{"compound": "tetragonal niobium trialuminide", "space_group": "I4/mmm", "system": "vacancy-mediated silicon diffusion, substitutional on the Al site, paired with V_Al", "method": "r²SCAN", "remark": "this method missed its lab check", "Ea for diffusion at constant cv [eV]": 0.93}
{"compound": "HfC", "space_group": "Fm-3m", "system": "Nb migration by the vacancy mechanism, on Hf's site, paired with a vacancy of Hf", "method": "PBEsol on r2SCAN geometries", "remark": "the same calculation in r2SCAN missed its lab check", "Ea for diffusion at constant cv [eV]": 6.03}
{"compound": "orthorhombic iridium monosilicide", "space_group": "Pnma", "system": "vacancy-mediated copper diffusion, replacing silicon, paired with a silicon vacancy, b the shortest and c the longest axis", "method": "RPBE on r2SCAN geometries", "remark": "the same calculation in r2SCAN missed its lab check", "Ea for diffusion at constant cv [eV]": 0.39}
{"compound": "Pd2Si", "space_group": "P-62m", "system": "Mg migration by the vacancy mechanism, on Pd's site, paired with a vacancy of Pd", "method": "PBEsol on r2SCAN geometries", "remark": "the same calculation in r2SCAN missed its lab check; the whole cell distorts, so it may depend on the cell's size", "Ea for diffusion at constant cv [eV]": 1.45}
{"compound": "Ta2AlC", "space_group": "P63/mmc", "system": "Sb migration by the vacancy mechanism, on Al's site, paired with a vacancy of Al", "method": "r²SCAN", "remark": "this method missed its lab check", "Ea for diffusion at constant cv [eV]": 0.16}